DFT results

* MnFe2 (Fmmm), +0.8% biaxial strain in the (001) plane: r²SCAN DOS near E_F (about ±0.2 eV) 0.790 states/eV per atom, mean magnitude of the group velocity on the Fermi surface 3.575 10⁵ m/s, spin polarisation in the vicinity of the Fermi level 48.78 %, max. atomic spin moment m_s 2.424 μ_B
* Mn2Mo3V4 (No. 164), at 8 GPa: GGA-PBEsol DOS near E_F (about ±0.2 eV) 0.500 states/eV per atom
* FeMo2B2 (No. 127), +0.8% biaxial strain in the (110) plane: GGA-PBEsol DOS near E_F (about ±0.2 eV) 0.537 states/eV per atom, spin polarisation in the vicinity of the Fermi level -36.50 %, max. atomic spin moment m_s 1.619 μ_B, energy relative to the unstrained structure 2.441 meV per atom, ⟨σ_∥⟩ (tension positive) 4.754 GPa
* Au4Pd3Hf2 (No. 12), +1.6% uniaxial strain along [010]: r2SCAN+D3(BJ)-ATM DOS near E_F (about ±0.2 eV) 0.314 states/eV per atom
* SnIr7 (No. 225), on the lattice of Ir7Al: GGA-PBEsol (remark: doubtful: the average over energy may be far from the value at the Fermi level itself, and can even change the other way) DOS near E_F (about ±0.2 eV) 0.735 states/eV per atom
* SrMg2Au2Al2 (R-3m): rMS-RPBEl DOS near E_F (about ±0.2 eV) 0.517 states/eV per atom
* Pb2WMoHf4 (No. 123), +3% biaxial strain in the (100) plane: r²SCAN DOS near E_F (about ±0.2 eV) 0.459 states/eV per atom, ⟨σ_∥⟩ (tension positive) 3.925 GPa
* AlAuV2 (No. 139): rSCAN DOS near E_F (about ±0.2 eV) 0.651 states/eV per atom
* USiS (No. 129): r²SCAN DOS near E_F (about ±0.2 eV) 0.984 states/eV per atom, spin polarisation in the vicinity of the Fermi level 82.63 %, max. atomic spin moment m_s 2.059 μ_B
* Pt5PdFe3Mn (No. 25): GGA-PBEsol (remark: not the ground state) DOS near E_F (about ±0.2 eV) 0.874 states/eV per atom, spin polarisation in the vicinity of the Fermi level -19.35 %, polycrystalline shear modulus in the Voigt-Reuss-Hill approximation 90.44 GPa, Young's modulus (Voigt–Reuss–Hill average) 237.9 GPa, max. atomic spin moment m_s 3.626 μ_B, ν (Hill average) 0.315
* In2Au5Cu (No. 25), +2% biaxial strain in the (010) plane: r²SCAN (remark: doubtful: the k-mesh, or the interpolation on it, may be too coarse) DOS near E_F (about ±0.2 eV) 0.292 states/eV per atom
* MoTaN2 (No. 25): GGA-PBEsol DOS near E_F (about ±0.2 eV) 0.375 states/eV per atom, mean magnitude of the group velocity on the Fermi surface 4.587 10⁵ m/s
* WAl8 (I4/mmm), -1% biaxial strain in the (001) plane: r2SCAN+rVV10 DOS near E_F (about ±0.2 eV) 0.465 states/eV per atom, energy relative to the unstrained structure 1.966 meV per atom, ⟨σ_∥⟩ (tension positive) -2.004 GPa
* PdTiSc2 (No. 123): MS0 DOS near E_F (about ±0.2 eV) 1.177 states/eV per atom, mean magnitude of the group velocity on the Fermi surface 2.572 10⁵ m/s
* WNb6Si (No. 200): r²SCAN DOS near E_F (about ±0.2 eV) 0.668 states/eV per atom, polycrystalline shear modulus in the Voigt-Reuss-Hill approximation 80.18 GPa, Young's modulus (Voigt–Reuss–Hill average) 211.8 GPa, C11 329.7 GPa, C12 130.1 GPa, C44 69.22 GPa
* Zr7Y (No. 71): GGA-PBEsol DOS near E_F (about ±0.2 eV) 0.841 states/eV per atom